At the DFT (PBEsol) level, monoclinic Ti₂GeSi₃ in P2/c, #13 (+1% equibiaxial strain in (001)) shows a calculated electronic band gap of 0.0 eV.
According to RPBE, Cd2ZnS2Se in P3m1 has a calculated minimum direct energy gap of 1.096 eV.
According to r²SCAN+D3(BJ), trigonal W₄S₃Se₄Te in P3m1, #156 (external pressure of 0.5 GPa) has a unit cell dimension a of 3.269 Å, a c-axis lattice parameter of 25.75 Å, a mass density of 8.885 g cm⁻³, a mean nearest-neighbor separation of 2.496 Å, a shortest Se–neighbor distance in the first coordination shell of 2.517 Å and a distance from selenium to the furthest atom in its first coordination sphere of 2.531 Å.
According to DFT-LDA, orthorhombic GeSi₃ in Pmn2₁, #31 (+0.75% equibiaxial strain in (001)) has a volume of 20 Å³ per atom.